First-principles data

compound & space group & system & method & remark & formation energy [eV] \\
\hline
ordered Ga$_{0.4}$Al$_{0.6}$N & R3m & neutral V$_\text{N}$ defect (site 3 of 5), 40-atom host supercell, chemical potentials taken from the elemental phases & DFT (r2SCAN) & - & 4.21 \\
Ti$_{4}$AuC$_{2}$Sb & P-6m2 & neutral V$_\text{Au}$ defect, 32-atom host supercell, chemical potentials taken from the elemental phases & MACE-MPA-0 (machine-learned potential) & - & 1.72 \\
LaRhZn$_{11}$ & P-1 & neutral H$_\text{i}$ defect, 26-atom host supercell, chemical potentials taken from the elemental phases & DFT (r2SCAN) & - & 0.21 \\
Ba8Sr2Ca & P-1 & neutral Ba vacancy (next to 7 Ba and 1 Sr), 33-atom cell, from the pure elements & r²SCAN+SOC & doubtful: it includes the strain energy of another functional's geometry & 0.89 \\
Sc$_{2}$Co$_{3}$Pt & R-3m & neutral O$_\text{i}$ defect, 24-atom host supercell, chemical potentials taken from the elemental phases & optB88-vdW & doubtful: it includes the strain energy of another functional's geometry & -2.41 \\
W$_{2}$V$_{2}$S$_{5}$Te$_{3}$ & Pm & neutral Vac$_\text{W}$ defect (4-fold site), 24-atom host supercell, chemical potentials taken from the elemental phases & r²SCAN+D3(BJ) & - & 3.45 \\
W$_{3}$Si$_{5}$C$_{8}$ & Pm & neutral V$_\text{C}$ defect (site 8 of 8), 64-atom host supercell, chemical potentials taken from the elemental phases & PET-OMAD-S (machine-learned potential) & - & 1.04 \\
La3RhPt2In3 & P31m & neutral In vacancy, 27-atom cell, from the pure elements & DFT (PBEsol) & - & 2.06 \\
NbPtCu & P-6m2 & neutral V$_\text{Cu}$ defect, 36-atom host supercell, chemical potentials taken from the elemental phases & DFT (r2SCAN) & doubtful & 1.26 \\
In8P3Sb5 & R3m & neutral P vacancy (site 3 of 3), 48-atom cell, from the pure elements & r²SCAN+D4+SOC & doubtful: it includes the strain energy of another functional's geometry & 2.65 \\
Pt2AgSe3 & P-3m1 & neutral Ag-on-Pt antisite (6-fold site), 36-atom cell, from the pure elements & DFT-LDA & doubtful: it includes the strain energy of another functional's geometry & 0.67 \\
Zr2TiPd2Ni2As4 & P1 & neutral As-on-Ni antisite (site 1 of 2), 33-atom cell, from the pure elements & DFT (r2SCAN) & - & 3.09 \\
CoNi$_{3}$Cu$_{2}$Al$_{6}$ & Amm2 & neutral V$_\text{Cu}$ defect (14-fold site), 24-atom host supercell, chemical potentials taken from the elemental phases & PET-OMat-S (machine-learned potential) & - & 0.41 \\
BaCaZnS$_{3}$ & Cmcm & neutral V$_\text{S}$ defect (5-fold site), 36-atom host supercell, chemical potentials taken from the elemental phases & r²SCAN+D3(BJ)-ATM & - & 3.80 \\
ordered Sc$_{0.5}$Al$_{0.5}$N & P2/m & neutral V$_\text{N}$ defect (site 2 of 4), 48-atom host supercell, chemical potentials taken from the elemental phases & hybrid DFT (HSE06) & doubtful: it includes the strain energy of another functional's geometry & 4.33 \\
BaGd$_{2}$O$_{4}$ & Fd-3m & neutral V$_\text{Ba}$ defect, 28-atom host supercell, chemical potentials taken from the elemental phases & DFT (r2SCAN) & - & 8.79 \\
Fe$_{3}$Pd$_{5}$ & Cmmm & neutral V$_\text{Fe}$ defect (next to 2 Fe and 10 Pd), 32-atom host supercell, Pd-rich regime & SevenNet-0 (machine-learned potential) & - & 0.47 \\
ZrCrAlC & P-6m2 & neutral Al vacancy (18-fold site), 32-atom cell, from the pure elements & DFT (r2SCAN) & - & 1.94 \\
Hf6PdGa2 & P-62m & neutral Ga vacancy, 27-atom cell, from the pure elements & DFT (PBEsol) & - & 3.33 \\
InGaAlSb$_{3}$ & Pm & neutral In$_\text{Ga}$ defect (site 1 of 2), 48-atom host supercell, chemical potentials taken from the elemental phases & r²SCAN+rVV10 & - & -0.04 \\
Ta$_{4}$NbMo$_{2}$C$_{7}$ & Cm & neutral Mo$_\text{Ta}$ defect (site 3 of 4), 42-atom host supercell, chemical potentials taken from the elemental phases & DFT (PBEsol) & - & 1.48 \\
Mg$_{2}$CdO$_{3}$ & Cc & neutral V$_\text{Mg}$ defect (site 2 of 2), 36-atom host supercell, chemical potentials taken from the elemental phases & DFT-LDA & doubtful: it includes the strain energy of another functional's geometry & 9.30 \\
Al$_{2}$C & P6$_{3}$/mmc & neutral V$_\text{C}$ defect, 54-atom host supercell, C-rich regime & DFT-LDA & doubtful: it includes the strain energy of another functional's geometry & 2.04 \\
Mo3Re2S7Te3 & Cm & neutral S-on-Re antisite (site 1 of 2), 30-atom cell, from the pure elements & r²SCAN-L & doubtful: it includes the strain energy of another functional's geometry & 2.55 \\
In$_{5}$S$_{8}$ & I-4m2 & neutral V$_\text{S}$ defect (3-fold site), 26-atom host supercell, S-rich regime & PET-OMAD-S (machine-learned potential) & - & -0.90 \\
ScIn & P4/mmm & neutral Sc$_\text{In}$ defect, 32-atom host supercell, Sc-rich regime & DFT (PBEsol) & - & -0.09 \\
Sc$_{4}$Pd$_{2}$CuIn & R-3m & neutral Sc$_\text{Cu}$ defect, 32-atom host supercell, chemical potentials taken from the elemental phases & TM & doubtful: it includes the strain energy of another functional's geometry & 1.50 \\
In$_{8}$N$_{3}$As$_{5}$ & I-4m2 & neutral V$_\text{As}$ defect (site 1 of 2), 32-atom host supercell, chemical potentials taken from the elemental phases & DFT (r2SCAN) & - & 1.50 \\
Au4Cu & C2/m & neutral H interstitial, 30-atom cell, Au-rich & DFT (r2SCAN) & - & 0.83 \\
Y$_{2}$Ni$_{4}$CuAs$_{3}$ & P-4m2 & neutral V$_\text{As}$ defect (4-fold site), 30-atom host supercell, chemical potentials taken from the elemental phases & DFT (r2SCAN) & - & 3.64 \\
ordered Sn$_{0.0625}$Si$_{0.4375}$Ge$_{0.5}$ & Amm2 & neutral V$_\text{Ge}$ defect (site 3 of 4), 32-atom host supercell, chemical potentials taken from the elemental phases & DFT-LDA & doubtful: it includes the strain energy of another functional's geometry & 2.60 \\
SbSe & C2/m & neutral V$_\text{Sb}$ defect, 36-atom host supercell, Sb-rich regime & r²SCAN+D3(BJ) & - & 0.64 \\